When C30H32N2O2 (P-1) (P = 2 GPa) is calculated with DD-RSH-CAM, the calculated VBM–CBM gap is 2.01 eV.
When CaSO (Imm2) is calculated with evGW0@r2SCAN, the calculated minimum direct band gap is 4.402 eV.